Computed values

Crystal & System & Functional & Remark & Result \\
\hline
Mo(110) + (2×1)-O(3-fold hollow) at θ = 1/2 & reaction MoCl5 → MoCl4* + Cl* at a full inhibitor layer of aniline (bound by aniline → C6H6N* + ½ H2; 3.9 per nm²), less one molecule per cell,, at a gas pressure of 10 Pa, in a 1.82 nm² simulation cell & transition-state theory on r2SCAN+rVV10 & not checked against measurements; the adsorbed precursor is ionized, so this holds only at about one per cell; with estimated vibrations & log10 of the one-way (forward) rate per site in s⁻¹ at 400 °C, with no reverse reaction 4.1 \\
RuO2/Ru(0001) with a disordered oxide layer carrying 3.8 OH per nm² (model native Ru oxide) vs a-SiO2 (4.1 OH nm⁻²) & initial uptake of dicarbonyl(cyclopentadienyl)(ethyl)ruthenium with no inhibitor, 10 Pa precursor partial pressure & transition-state theory on r2SCAN+rVV10 (no better than guessing on published processes) & this method missed its lab check on sticking probabilities; first steps on ideal surfaces, not a film's selectivity; one patch of a glass that a learned potential made; the limits are for a further step that takes 1 s or no time; the slab has a lower form; this approach missed its lab check on selectivity; uptake on SiO2 is rough & lower limit of log10 of the uptake rate on oxidized Ru over that on SiO2 at 250 °C 2.7; lower limit of log10 of the uptake rate on oxidized Ru over that on SiO2 at 350 °C 0.1; upper limit of log10 of the uptake rate on oxidized Ru over that on SiO2 at 250 °C 4.7; upper limit of log10 of the uptake rate on oxidized Ru over that on SiO2 at 350 °C 4.0 \\
hydroxylated m-ZrO2(-111) surface (4.5 bridging OH/nm²) & reaction [C6H5N]H* + Zr(NMe2)4 → [C6H5N]Zr(NMe2)3* + HNMe2 (Zr(NMe2)4 = tetrakis(dimethylamido)zirconium) at a full inhibitor layer of aniline (bound by aniline + OH* → C6H6N* + H2O; 2.3 per nm²), less one molecule per cell,, at a gas pressure of 10 Pa, in a 1.33 nm² simulation cell & transition-state theory on ωB97M-V//r2SCAN+rVV10 & not checked against measurements; with estimated vibrations & log10 k_fwd (k_fwd in s⁻¹, adsorbed reactant) at 250 °C 0.0 \\
Ru(0001), with a quarter layer of O in hcp hollows (2×2) & reaction [C6H6N]* + MoO2Cl2 → Cl* + [C6H6N]MoO2Cl* at a full inhibitor layer of aniline (bound by aniline → C6H6N* + ½ H2; 4.0 per nm²), 1.76 nm² cell & optB88-vdW//r2SCAN+rVV10 & not checked against measurements; from a constrained structure, not a true saddle & ΔETS (vs. separated reactants) 0.62 eV; activation barrier relative to the adsorbed state 1.39 eV \\